## Zn2AlO2N (space group Cc)
r²SCAN results
mass density: 5.02 g/cm^3
energy relative to competing phases: 12 meV atom⁻¹
cohesive energy of the solid: 4.52 eV atom⁻¹

## Mn2CoAl (space group F-43m)
r²SCAN results
bulk modulus B0: 105 GPa

## CsCuO (space group Cmcm)
r²SCAN+rVV10 results
modulus of rigidity: 8 GPa
Young's modulus (Y): 21 GPa

## PN9S (space group P21/c)
derived from HSE06, and from the study of self-trapping (r²SCAN+rVV10, with the carrier's self-interaction removed), with any spin-orbit correction results
calculated band gap (including any spin-orbit correction) minus the self-trapped hole level depth: 2.86 eV

## Ti8C7N(100) slab (space group Fm-3m)
r²SCAN results
surface energy σ: 1.71 J/m2

## KTb2CuS4 (space group Cmcm)
r²SCAN results
enthalpy of formation: -1.94 eV atom⁻¹

## Zr2NiGe2 (space group C2/m), face: (2 0 -1), rich: Ge
r²SCAN results
(20−1) surface energy for the lowest-energy termination under the most Ge-rich conditions: 1.19 J/m2
(20−1) work function (most stable termination, Ge-rich limit): 4.59 eV

## YZr2Ga (space group Cmcm)
r²SCAN results
mass density: 5.98 g/cm^3
energy relative to competing phases: 44 meV atom⁻¹
cohesive energy of the solid: 4.95 eV atom⁻¹
Fermi-level density of states: 0.95 per eV per atom